amorphous indium gallium zinc oxide with an atomic ratio of In:Ga:Zn = 10:1:1, O atom (bonded to 4 In; 2.94 Å from the defect) at an O vacancy (charge 0; the missing O was bonded to 4 In; nearest metals In at 1.9 Å, In at 2.1 Å, In at 2.3 Å, In at 2.3 Å and In at 3.4 Å)
functional: r²SCAN
remark: not checked against measurements; a learned potential made the glass; with the core hole its sign may differ
initial-state chemical shift of the O 1s binding energy from its mean in the defect-free film: 0.23 eV
O 1s binding energy shift in the initial-state approximation, relative to the same atom without the defect: -0.05 eV

low-density a-InGaZnO4 (ρ = 5.53 g/cm³), O atom (neighbours In at 2.09 Å (which has 6 O), In at 2.09 Å (6 O), In at 2.16 Å (6 O)), defect-free, quenched sample 3
functional: r²SCAN
remark: not checked against measurements; a learned potential made the glass
initial-state chemical shift of the O 1s binding energy from its mean in the defect-free film: -0.41 eV

amorphous indium gallium zinc oxide with an atomic ratio of In:Ga:Zn = 3:1:2, O atom (bonded to 1 In and 4 Zn; to 1 In and 3 Zn without the defect; 3.11 Å from the defect) at interstitial H (charge -1; as a hydroxyl; nearest metals Zn at 2.2 Å, In at 2.5 Å, In at 2.7 Å, Ga at 3.3 Å and Ga at 3.3 Å)
functional: r²SCAN
remark: not checked against measurements; a learned potential made the glass; the structure isn't a minimum in HSE06; it may ionize in a larger cell; metals trap two of the electrons, and in HSE06 such forms are almost never as stable as charge +1; includes a lasting rearrangement of the glass; without the cell's charged background, about 0.2 eV higher per unit of positive charge; with the core hole its sign may differ
initial-state chemical shift of the O 1s binding energy from its mean in the defect-free film: 0.27 eV
O 1s binding energy shift in the initial-state approximation, relative to the same atom without the defect: 0.53 eV

amorphous In-Ga oxide (In:Ga = 1:1), O atom (bonded to 2 In and 1 Ga; 3.02 Å from the defect) at an O vacancy (charge +2; the missing O was bonded to 1 In and 2 Ga; nearest metals Ga at 1.7 Å, Ga at 1.8 Å, In at 2.1 Å, Ga at 3.0 Å and Ga at 3.2 Å)
functional: r²SCAN
remark: not checked against measurements; a learned potential made the glass; without the cell's charged background, about 0.2 eV higher per unit of positive charge; with the core hole its sign may differ
initial-state chemical shift of the O 1s binding energy from its mean in the defect-free film: -0.09 eV
O 1s binding energy shift in the initial-state approximation, relative to the same atom without the defect: -0.18 eV

amorphous indium zinc oxide with an atomic In:Zn ratio of 1:3, O atom (bonded to 4 Zn; 3.24 Å from the defect) at an O vacancy holding one H (charge +1; as H on metal; the missing O was bonded to 2 In and 1 Zn; nearest metals Zn at 1.8 Å, In at 2.1 Å, Zn at 2.7 Å, In at 2.7 Å and Zn at 2.9 Å)
functional: r²SCAN
remark: not checked against measurements; a learned potential made the glass; includes a lasting rearrangement of the glass; without the cell's charged background, about 0.2 eV higher per unit of positive charge; with the core hole its sign may differ
initial-state chemical shift of the O 1s binding energy from its mean in the defect-free film: 0.58 eV
O 1s binding energy shift in the initial-state approximation, relative to the same atom without the defect: 0.16 eV